DFT results

At the LDA level, the polar Pca2₁ phase of ZrO2 with 9.38 cat.% Ge (fully relaxed, one Zr29Ge3O64 SQS, uniform shift-across (SA) switching path through Pbcm, O passing through the cation planes) (remark: not checked against measurements; the polar phase is strongly distorted) shows a switching barrier of 149.1 meV per formula unit, an energy of the reversed state relative to the start, with the dopants left in place of -0.5 meV per formula unit and a spontaneous polarization (half the charge switched along c) of 81.5 μC/cm².

At the HSE06 level, V_O containing one H in amorphous In_2Ga_1Zn_1O_x (site-averaged, N = 3, first shell 1 In + 2 Ga, E_C − E_F = 0, w.r.t. ½O2 and ½H2) (remark: a learned potential made the glass; not checked against measurements; some of its traps are shallow in r2SCAN, and may ionise in a larger cell) shows a formation energy (charge -1) of 4.72 eV.

At the PBE0-D3(BJ) level, the gas-phase reaction SiH3I → SiH2I + H (remark: not checked against measurements) shows a reaction enthalpy at 298 K of 355.2 kJ/mol and a reaction entropy at 298 K and 1 bar of 126 J/(mol K).

At the transition-state theory on PBEsol with r²SCAN+rVV10's prefactor level, Fe_1 on Cu(111) (remark: the same calculation in r2SCAN+rVV10 missed its lab check on barriers; only a scale, as the barrier is under 3 kT) shows a rate per path of hopping in the easiest direction (25 °C) of 3.5e+11 s⁻¹, a rate per path of hopping in the easiest direction (100 °C) of 5e+11 s⁻¹, a rate per path of hopping in the easiest direction (250 °C) of 7.6e+11 s⁻¹ and a rate per path of hopping in the easiest direction (400 °C) of 9.6e+11 s⁻¹.

According to ωB97M-V//PBE0-D3(BJ), the gas-phase reaction SiMe2(NMe2)2 + H2O → SiMe2(NMe2)(OH) + HNMe2 (remark: not checked against measurements) has a reaction enthalpy at 298 K of -42.3 kJ/mol, a Gibbs energy of reaction at 298 K and 1 bar of -51 kJ/mol, a Gibbs energy of reaction at 500 K and 1 bar of -58 kJ/mol and a Gibbs energy of reaction at 700 K and 1 bar of -66 kJ/mol.

At the ωB97M-V without VV10//ωB97X-D3(BJ) level, gaseous HfH2F (name: fluorodihydridohafnium) (remark: not checked against measurements; a structure keeps a stray imaginary mode) shows a mean static electronic polarizability of 7.98 Å³.

At the harmonic transition-state theory on rev-vdW-DF2 level, the conversion of adsorbed CH2CHCHCH2 and adsorbed oxygen into adsorbed CH2CHCCH2 and adsorbed OH on Ir(211) (remark: this method missed its lab check on barriers) shows a log10 of the forward rate constant in s⁻¹ (200 °C, per site at unit coverages) of -9.3, a log10 of the forward rate constant in s⁻¹ (300 °C, per site at unit coverages) of -5.4, a log10 of the forward rate constant in s⁻¹ (400 °C, per site at unit coverages) of -2.7 and a log10 of the backward rate constant in s⁻¹ (300 °C, per site at unit coverages) of -0.8.

According to r2SCAN, polar orthorhombic (Pca21) HfO2 with La on 3.12% of the cation sites and Nb on 3.12% of the cation sites (stress-free, one quasi-random Hf30LaNbO64 cell, single domain, axis 1 the long one and 3 along the polarization as counted from fluorite) (remark: not checked against measurements) has an elastic constant C44 of 93 GPa, an elastic constant C55 of 87 GPa and an elastic constant C66 of 129 GPa.

According to transition-state theory on rev-vdW-DF2//r²SCAN+rVV10, pyridine adsorbed on methyl-functionalized amorphous SiO2 (model of SiOCH) with 2.8 Si-CH3/nm² and 1.4 OH/nm² (1.45 nm² surface unit cell, gas-phase pressure of 10 Pa) (remark: not checked against measurements; one patch of a glass that a learned potential made; the slab may have a lower form) has a log10 of the equilibrium fractional coverage by the intact molecule, ignoring reactions (250 °C) of -5.3.

According to r²SCAN ΔSCF on r²SCAN+rVV10 geometries, a C atom (bonded to 3 H and Al; one of 2 alike) of intact adsorbed AlMe2Cl on pristine surface of amorphous InGaZnO4 (adsorbate coverage of 0.86 per nm²) (remark: its lab check passed, but had no case like this; one small patch, and a learned potential made the glass; at best metastable, as a reacted form is lower) has a core-level C 1s binding energy (from the vacuum level of the adsorbate-free surface, calibrated to one measured line) of 289.00 eV.

At the ωB97M-V//ωB97X-D3(BJ) level, gaseous GeH3(CF3) (name: (trifluoromethyl)germane) shows a change in the cation's energy on relaxing from the neutral's geometry of -1.38 eV.

At the r2SCAN level, Ta on Hf's site in HfO2 (space group Pca21) (net spin 0 μB at charge -3 and 1 μB at charge -4) (remark: from an extrapolated curve; such barriers missed their lab check, and real ones can be far lower) shows a Marcus capture barrier (electron capture at charge -3) of 0.15 eV.